DFT results

| compound | space group | system | method | remark | result |
|---|---|---|---|---|---|
| Y3VO5(OH)3(001) slab | P21/m, No. 11 | terminated by 2 O over 3 H, from the bulk band edges | HSE | - | electron affinity (EA) 1.24 eV |
| orthorhombic PtSi | - | dilute Mo impurity | r²SCAN | it replaces Pt | heat of solution ΔH_sol at the solubility limit 0.53 eV; ΔV on adding the solute -0.6 Å³ per solute atom |
| L12 Ni3Pt | - | dilute W impurity | r²SCAN | it replaces Ni | heat of solution ΔH_sol at the solubility limit 0.25 eV; ΔV on adding the solute 4.9 Å³ per solute atom; magnetic moment m of the solute -0.1 Bohr magnetons |
| Sc3Si5(101) slab | Fdd2, No. 43 | terminated by 2 Si over Sc | r²SCAN | - | work function φ 4.10 eV |